Computed values

C (Fd-3m), Au on C's site, charge +2, spin 1/2, about C3v symmetry, nucleus: C with 4 C at 1.50 to 1.56 Å and 1 Au at 2.54 Å, 1.5 Å from the atom with the most spin, mean of 3 alike by PBEsol on HSE06 geometries → isotropic HFCC for ¹³C -12.3 MHz, b(¹³C) (where A∥ = a + 2b) 1.78 MHz, spin density integrated over the atom's Voronoi cell 0.010 electrons
3C-SiC (F-43m), interstitial Si, 3C polytype, charge +3, spin 1/2, about C3v symmetry, nucleus: C with 4 Si at 1.87 to 1.89 Å, 5.65 Å from the atom with the most spin, mean of 4 alike by r2SCAN on HSE06 geometries (remark: the cell is far too small for this state; in a test radical the isotropic part was over 25% off the all-electron value) → isotropic HFCC for ¹³C 17.2 MHz, b(¹³C) (where A∥ = a + 2b) 0.03 MHz